Computed values

BEEF-vdW run on Pt2 Sc3 Zn9 (#12), neutral scandium vacancy (next to 4 Pt and 12 Zn), 28-atom supercell, referenced to the pure elements (remark: doubtful: it includes the strain energy of another functional's geometry) finished: defect formation energy = 2.08 eV
r²SCAN run on C1 N1 S2 Y4 (#164), neutral sulfur-on-carbon antisite defect, 32-atom supercell, referenced to the pure elements finished: defect formation energy = -2.62 eV
r2SCAN+rVV10 run on Ba3NiSb2O9 (P-3m1), neutral Ba vacancy (site 1 of 2), 30-atom cell, from the pure elements (remark: doubtful: it includes the strain energy of another functional's geometry) finished: defect formation energy = 10.14 eV
LDA run on S7 Se1 V2 W2 (#8), neutral vanadium vacancy (site 1 of 2), 24-atom supercell, referenced to the pure elements (remark: doubtful: it includes the strain energy of another functional's geometry) finished: defect formation energy = 4.94 eV
HSE run on Au1 Pd2 Sb1 Sn1 (#156), neutral gold-on-antimony antisite defect, 30-atom supercell, referenced to the pure elements (remark: doubtful: it includes the strain energy of another functional's geometry) finished: defect formation energy = 0.29 eV
HSE run on In7 P5 Sb2 (#1), neutral phosphorus vacancy (site 4 of 5), 28-atom supercell, referenced to the pure elements (remark: doubtful: it includes the strain energy of another functional's geometry) finished: defect formation energy = 2.77 eV
r²SCAN run on Nb6 Pt1 V1 (#139), neutral platinum vacancy, 32-atom supercell, referenced to the pure elements finished: defect formation energy = 4.23 eV
HSE run on Ba2 Ga2 Sr1 Zn2 (#166), neutral strontium vacancy, 28-atom supercell, referenced to the pure elements (remark: doubtful: it includes the strain energy of another functional's geometry) finished: defect formation energy = 3.05 eV
PET-OMat-S (machine-learned potential) run on Rh3PtGa2 (P2/m), neutral Rh vacancy (12-fold site), 24-atom cell, from the pure elements finished: defect formation energy = 1.05 eV
GGA-PBEsol run on cubic Laves phase YbFe2, neutral hydrogen in an interstitial position, Yb-rich environment, 24 atoms per supercell finished: defect formation energy = -0.41 eV
r2SCAN+D3(BJ)-ATM run on VSe2 (P63/mmc), neutral Se vacancy (site 2 of 2), 36-atom cell, V-rich (remark: doubtful: it includes the strain energy of another functional's geometry) finished: defect formation energy = -0.14 eV
r2SCAN+SOC run on Cu1 Pt2 (#2), neutral platinum vacancy (site 2 of 4), Pt-rich environment, 36 atoms per supercell (remark: doubtful: it includes the strain energy of another functional's geometry) finished: defect formation energy = 1.30 eV